Calculated properties

| formula | symmetry | system | theory | result |
|---|---|---|---|---|
| ordered Sc₁.₅Al₀.₅BN₃ | Amm2 | - | r²SCAN | calculated energy gap 0.00 eV |
| YZn₃PAs₂ | P6̄m2 | +2.25% biaxial strain in the (11-20) plane | LDA | unit cell dimension a 4.444 Å; lattice parameter c 10.52 Å; D_calc 4.392 g/cm3; mean nearest-neighbour distance 2.400 Å; shortest bond length from Zn to its first coordination sphere 2.304 Å; longest Zn–neighbour distance in the first coordination sphere 2.626 Å |
| In3GaP3Sb | Pm | - | GGA-PBEsol | G_VRH 30.10 GPa; VRH-averaged elastic modulus E 77.48 GPa; νH 0.287; hardness (Vickers, empirical estimate) 4.545 GPa; longitudinal sound velocity vl (polycrystalline) 4.494 km s⁻¹; vt (polycrystal) 2.456 km s⁻¹ |
| ordered Na₀.₅Li₀.₅H | P4/mmm | -2% biaxial strain in the (001) plane | GGA-PBE | calculated lowest direct bandgap 4.031 eV |